First-principles data

FrCsAgInCl6 (F-43m) by PBEsol+SOC => formation energy -1.44 eV/atom
CdSn4Se5 (I4/m) by r2SCAN (remark: doubtful: it includes the strain energy of another functional's geometry) => formation energy -0.44 eV/atom
Hf2VRu (P4/mmm) by HSE06 (remark: not the ground state; doubtful: it includes the strain energy of another functional's geometry) => formation energy -0.61 eV/atom
Ba2AuInO4 (P4/mmm) by r2SCAN => formation energy -2.13 eV/atom